First-principles data

GGA-PBE gives Pb4GeSeTe4 (11-20) (R3m, rhombohedral) (thickness t = 4.4 Å) (remark: doubtful: it includes the strain energy of another functional's geometry) a surface formation energy of 0.1 J/m².

MACE-MPA-0 (machine-learned potential) gives ordered Hf0.75Ti0.25O2 (I-42m, tetragonal) an average volume per atom of 11 Å3/atom.

r2SCAN+rVV10 gives HfZrSe2Te2 (P3m1, trigonal) a near-Fermi-level density of states (DOS, window half-width ≈ 0.4 eV) of 0.133 states/eV per atom.

EAM (force field) predicts that FePtNi2 (Cmmm) has a polycrystalline shear modulus in the Voigt-Reuss-Hill approximation of 56.95 GPa and a polycrystalline Young's modulus (Hill) of 155.7 GPa.